Computed values

ordered In0.2Al0.8P (R3m, rhombohedral) by GGA-PBEsol => incompressibility 82 GPa
Co2Ag3 (R-3m, rhombohedral) by HSE (remark: doubtful: it relaxed to a cell whose proportions differ from the given one's by over 8%) => formation energy 0.12 eV/atom
Li2LaAlO4 (I-42m), +2.4% biaxial strain in the (110) plane, other dimensions held by r²SCAN (remark: without LO-TO splitting) => ω_max(Γ) 670 cm⁻¹
CdSnTeO6 (P312, trigonal) by LAK => formation energy -1.59 eV/atom
thallium hexafluorophosphate (TlPF6) (R-3m, rhombohedral) by rVV10 => lowest optical phonon frequency at Γ (imaginary shown as negative) -42.46 cm⁻¹
ordered Mg0.8Zn0.2O (C2/m, monoclinic) by GGA-PBEsol => transverse elastic wave velocity in the polycrystal 5.121 km/s, Debye temperature Θ_D from the average sound velocity 799.2 K
molybdenum tribromide (MoBr3) (C2/m, monoclinic) by r²SCAN+rVV10 => mass per unit volume 5.001 g/cm3, average nearest-neighbour interatomic distance 2.601 Å, lattice parameter a 6.404 Å, lattice constant b 11.08 Å, cell parameter along the c axis 6.625 Å, angle β between the conventional lattice vectors a and c 108.5 deg; vs observed: MoBr3 (phase not stated): density 4.89 g/cm³
ordered Ba0.5Ca0.5S (R-3m, rhombohedral), (0001) plane strained biaxially by +0.8% by PET-MAD-S 1.6 (machine-learned potential) => strain-induced change in total energy 1.042 meV/atom, ⟨σ_∥⟩ (tension positive) 0.744 GPa
Mg4CdZnO6 (C2/m) by SevenNet-0+D3(BJ) (machine-learned potential) => formation energy -2.29 eV/atom
Mg2InRu3Ir3Sn3 (Imm2, orthorhombic) by GGA-PBEsol => formation energy -0.22 eV/atom
GdCo2IrPt2 (Imma, orthorhombic) by r²SCAN+SOC => net magnetic moment μ 1.82 μB per atom
Ba2SrSeO6 (Fm-3m, cubic) by MS2 => formation energy -2.30 eV/atom
Pd5Hg (C2/m, monoclinic) by r²SCAN => cell volume per atom 15.7 Å3/atom
AuCu2SbS4 (I-42m, tetragonal) by HSEsol (remark: doubtful) => calculated energy gap 0.47 eV
CdMg3SeTe3 (P3m1) by r²SCAN => lowest optical phonon frequency at Γ (imaginary shown as negative) 27.59 cm⁻¹
CaLaNb2O6 (R32) by HSE12s+SOC => calculated energy gap 0.00 eV